InGaZnO₄ with an amorphous structure, O atom (neighbours Zn at 1.88 Å (which has 4 O), Zn at 1.98 Å (3 O), Zn at 2.04 Å (4 O), In at 2.49 Å (6 O); 2.61 Å from the defect) at an O vacancy holding one H (charge +1; as H on metal; the missing O was bonded to 1 In and 3 Zn; nearest metals Zn at 1.8 Å, Zn at 2.0 Å, In at 2.2 Å, Zn at 2.6 Å and Ga at 3.3 Å) | r2SCAN (remark: not checked against measurements; a learned potential made the glass; without the cell's charged background, about 0.2 eV higher per unit of positive charge; with the core hole its sign may differ) | initial-state O 1s binding energy relative to the average for oxygen in the defect-free film 0.14 eV | initial-state ΔBE(O 1s) vs. the same atom without the defect 0.64 eV